DFT results

* bare Mo(110) slab, AlCl3 adsorbed, 1.12 nm² supercell: optB88-vdW//r²SCAN+rVV10 (remark: not checked against measurements) molecular adsorption energy (negative if bound) -2.62 eV
* amorphous Al₂O₃ with 7.2 OH per 100 Å² of surface, GaCl3 adsorbed on a full inhibitor layer of aniline (bound by aniline + OH* → C6H6N* + H2O; 4.5 per nm²), 1.11 nm² supercell: rev-vdW-DF2//r²SCAN+rVV10 (remark: not checked against measurements; one patch of a glass that a learned potential made; the slab has a lower form) molecular adsorption energy (negative if bound) -0.49 eV
* methylated amorphous SiO₂ with 2.8 × 10¹⁴ Si-CH₃/cm² and 1.4 × 10¹⁴ OH/cm² (SiOCH model), H2 adsorbed on a full inhibitor layer of butanoic acid (bound by nPrCOOH + OH* → C4H7O2* + H2O; 0.7 per nm²), 1.45 nm² supercell: r²SCAN+rVV10 (remark: this method missed its lab check on layers' densities and losses; one patch of a glass that a learned potential made; the slab may have a lower form) molecular adsorption energy (negative if bound) -0.09 eV
* amorphous WO3 with 4.1 OH per nm² (a model of tungsten's native oxide), carrying the product of O-H* + Ru(cymene)(chd) → O-Ru(chd)(cymene·H)*, H2 adsorbed, 1.46 nm² cell: rev-vdW-DF2//r²SCAN+rVV10 (remark: not checked against measurements; one patch of a glass that a learned potential made) molecular adsorption energy (negative if bound) -0.07 eV
* clean TiN(100), bis(ethylcyclopentadienyl)ruthenium adsorbed on a full inhibitor layer of acetone (bound by acetone → C3H5O* + ½ H2; 3.4 per nm²), 1.78 nm² supercell: rev-vdW-DF2//r²SCAN+rVV10 (remark: not checked against measurements) molecular adsorption energy (negative if bound) -0.61 eV
* bare Ru(0001) slab, bis(ethylcyclopentadienyl)ruthenium adsorbed on a full inhibitor layer of 1,3-diisopropylimidazol-2-ylidene (bound by IiPr → C9H15N2* + ½ H2; 1.9 per nm²), 1.57 nm² supercell: r²SCAN+rVV10 (remark: not checked against measurements) molecular adsorption energy (negative if bound) -0.67 eV
* bare W(110) slab, HfCl4 adsorbed on a full inhibitor layer of 1,2-ethanedithiol (bound by ethanedithiol → C2H5S2* + ½ H2; 3.4 per nm²), less one molecule per cell,, 1.48 nm² supercell: r²SCAN+rVV10 (remark: not checked against measurements) molecular adsorption energy (negative if bound) -2.64 eV
* amorphous HfO₂ with 6.7 OH per 100 Å² of surface, dimethylbis(methylcyclopentadienyl)hafnium adsorbed on a full inhibitor layer of acetylacetone (enol) (bound by Hacac + OH* → C5H7O2* + H2O; 3.3 per nm²), 1.19 nm² supercell: rev-vdW-DF2//r²SCAN+rVV10 (remark: not checked against measurements; one patch of a glass that a learned potential made) molecular adsorption energy (negative if bound) -0.64 eV
* clean c-TaN(100), distorted, tetrakis(dimethylamido)hafnium adsorbed on a full inhibitor layer of 3-hexyne (bound by hexyne → C6H9* + ½ H2; 3.2 per nm²), less one molecule per cell,, 1.54 nm² supercell: rev-vdW-DF2//r²SCAN+rVV10 (remark: not checked against measurements; its electronic state is in doubt; the ideal slab's distortion is peculiar to this cell) molecular adsorption energy (negative if bound) -0.87 eV
* bare Cu(111), H2O adsorbed on a full inhibitor layer of 1-hexyne (bound by BuCCH → C6H9* + ½ H2; 6.1 per nm²), 1.48 nm² cell: rev-vdW-DF2//r²SCAN+rVV10 (remark: r2SCAN+rVV10 missed its lab check on layers' densities and losses; includes a rearrangement of the surface) molecular adsorption energy (negative if bound) -0.06 eV
* native oxide of Co metal (wurtzite CoO(0001) model, 5.7 bridging OH groups per nm²), H2O adsorbed on a full inhibitor layer of butanethiol (bound by BuSH + OH* → C4H9S* + H2O; 5.7 per nm²), 1.40 nm² supercell: HSE06-D3(BJ)//r²SCAN+rVV10 (remark: r2SCAN+rVV10 missed its lab check on layers' densities and losses; includes a rearrangement of the surface) molecular adsorption energy (negative if bound) -0.13 eV
* clean (001) surface of C54-TiSi₂, H2 adsorbed on a full inhibitor layer of bis(dimethylamino)dimethylsilane (bound by SiMe2(NMe2)2 → SiC4H12N* + C2H6N*; 1.3 per nm²), 1.57 nm² supercell: r²SCAN+rVV10 (remark: this method missed its lab check on layers' densities and losses; the slab has a lower form) molecular adsorption energy (negative if bound) -0.29 eV
* Si(100)-(2×1), with one H on each dimer atom, carrying the product of Si-H* + Ru(cymene)(chd) → Si-Ru(cymene)(chd·H)*, H2 adsorbed, 1.18 nm² supercell: rev-vdW-DF2//r²SCAN+rVV10 (remark: not checked against measurements; the precursor's own reaction is doubtful) molecular adsorption energy (negative if bound) -0.08 eV
* amorphous Ta₂O₅ with 4.7 OH per 100 Å² of surface, bis(cyclopentadienyl)dihydridomolybdenum adsorbed, 1.27 nm² supercell: ωB97M-V//r²SCAN+rVV10 (remark: not checked against measurements; one patch of a glass that a learned potential made; the slab has a lower form) molecular adsorption energy (negative if bound) -1.49 eV
* amorphous RuO₂ film on Ru(0001) bearing 3.8 OH/nm² (model of the native oxide on Ru), bis(ethylcyclopentadienyl)ruthenium adsorbed on a full inhibitor layer of bis(dimethylamino)dimethylsilane (bound by SiMe2(NMe2)2 + H* → SiC4H12N* + C2H7N; 1.9 per nm²), less one molecule per cell,, 1.57 nm² supercell: optB88-vdW//r²SCAN+rVV10 (remark: not checked against measurements; its electronic state is in doubt; one patch of a glass that a learned potential made) molecular adsorption energy (negative if bound) -1.19 eV
* bare Co(0001) slab, tetraisopropoxohafnium adsorbed, 1.47 nm² supercell: r²SCAN+rVV10 molecular adsorption energy (negative if bound) -2.63 eV
* clean NiSi(010) facet (space group No. 62 in the Pnma setting, shortest lattice vector b), Mo(CO)6 adsorbed, 1.13 nm² supercell: rev-vdW-DF2//r²SCAN+rVV10 (remark: not checked against measurements; the slab has a lower form) molecular adsorption energy (negative if bound) -1.08 eV